Compound  Functional  Remark  Hopping diffusion barrier in the second easiest direction [eV]
individual Al adatom on the (2×1) reconstruction of Si(100) with all dimer atoms singly H-terminated  r²SCAN+rVV10  this method missed its lab check on barriers  0.333
isolated Mn adatom on the bare GaN(10-10) surface  r²SCAN+rVV10  this method missed its lab check on barriers  1.482